Simulation summary

According to HSE06, BaPb₃O₄ [P3̄m1] has a theoretical minimum direct band gap of 2.70 eV.
At the HSE06 level, InGa₂AlO₆ [Cm] shows a theoretical minimum direct band gap of 4.16 eV, a mass per unit volume of 5.67 g/cc and an energy above the lowest-energy combination of other phases of 47 meV/atom.